{"compound": "NbMoW₅", "space_group": "#8", "system": "-3% biaxial strain in the (001) plane", "method": "DFT (PBEsol)", "remark": "doubtful: it relaxed to a cell whose proportions differ from the given one's by over 8%", "density of states within about 0.2 eV of the Fermi level [states/eV per atom]": 0.407, "energy relative to the unstrained cell [meV/atom]": 44.96, "mean in-plane stress, positive in tension [GPa]": -15.20}